Calculated properties

At the r2SCAN+rVV10 level, SiMe2(NMe2)2 adsorbed on amorphous Si3N4 with 4.3 NH2 and 4.3 NH per nm² (undissociated, 0.86 molecules/nm²) (remark: one small patch, and a learned potential made the glass; the surface is metastable, as it has a lower form) shows a net Bader charge on the adsorbate of -0.01 e and a vacuum level shift on adsorption of -0.14 eV.
According to HSE06+rVV10 on r2SCAN+rVV10 geometries, Au single atom on pristine 1T-phase TiS2 monolayer, free-standing (remark: the same calculation in r2SCAN+rVV10 missed its lab check) has a binding energy (at its deepest site, against the free atom, positive if bound) of 1.49 eV and an energy relative to the free atom (at the transition state for passing through) of 0.29 eV.
At the HSE06 ΔSCF on r2SCAN geometries level, an O atom (neighbours Ga at 1.82 Å (which has 4 O), Zn at 1.94 Å (4 O), Zn at 2.02 Å (4 O); 2.57 Å from the defect) at interstitial H (charge -1; as H on metal; nearest metals Zn at 1.6 Å, Zn at 1.8 Å, In at 2.9 Å, Zn at 3.0 Å and In at 3.3 Å) in amorphous indium gallium zinc oxide with an atomic ratio of In:Ga:Zn = 1:1:4 (remark: not checked against measurements; a learned potential made the glass; usually not the lowest form at this charge; without the cell's charged background, about 0.2 eV higher per unit of positive charge) shows a core-level O 1s binding-energy shift (relative to its element's mean in the defect-free film) of -0.50 eV.
According to DFT-PBEsol, interstitial H at the coincidence interface of Al-terminated θ-CuAl2(001) with Ti(0001) (solute coverage 1 atom per 1.08 nm², 3:15 coincidence cell, 15° rotation, Ti strained 0.1% and -3.6%) (remark: not checked against measurements; an idealized interface, with no sites tried inside the Ti; the partner has distorted; the interface was relaxed in a higher electronic state) has a segregation energy from an interstitial site in bulk CuAl2 (negative if bound) (most stable site) of -1.19 eV.
At the DFT-HSE06 level, Re on Mo's site beside an adatom of H in free-standing monolayer 2H-MoSe2 (remark: the same atoms are lower as another defect; a hybrid suits the metal reservoir poorly; a lower bound, as the guest's own compounds aren't counted; not checked against measurements) shows a formation energy when neutral (Mo-rich, with Re from hcp Re and H from H2 gas) of 2.81 eV and a formation energy when neutral (Se-rich, with Re from hcp Re and H from H2 gas) of 0.50 eV.
At the PBEsol ΔSCF on HSE06 geometries level, a Si atom (bonded to 3 O at 1.58 to 1.63 Å and 1 F at 1.59 Å; bonded to the added F; 4.4 Å into the amorphous SiO2 from the interface) at an O vacancy with added F (charge -1; 3.8 Å into the amorphous SiO2 from the interface) in a stack of SiO2 on Si0.75Ge0.25(001) strained to Si (remark: atoms' shifts narrowly missed their lab check; one small model of the interface; the alloy is an ordered stand-in; the frozen core made Si's shifts 12% too large in test molecules) shows a core-level Si 2p binding-energy shift (relative to the same atom without the defect) of 0.06 eV, an initial-state part of the Si 2p shift (relative to the same atom without the defect) of -0.04 eV and a final-state (screening) part of the Si 2p shift (relative to the same atom without the defect) of 0.10 eV.
According to rev-vdW-DF2//r2SCAN+rVV10, the reaction Hf* + F* + Hhfac(g) → Hf(hfac)* + HF(g) at the added Hf atom (originally bonded to 6 F) on HfF4(100) + 1 HfF4 unit (A = 1.52 nm² per surface cell) (remark: not checked against measurements) has a reaction energy of the ligand's uptake of -0.56 eV.
According to RPBE//rev-vdW-DF2, the splitting of surface-bound CH3OH into surface-bound CH3O and H on the molybdenum (110) surface already carrying 2.3 cyclopentadienyl ligands per square nanometer (lateral cell area: 1.75 nm²) (remark: the barrier may be too high, as the path starts above the reactants' lowest state; the reactant is unbound in this method, so this means little) has an activation barrier from the adsorbed reactant of 0.44 eV.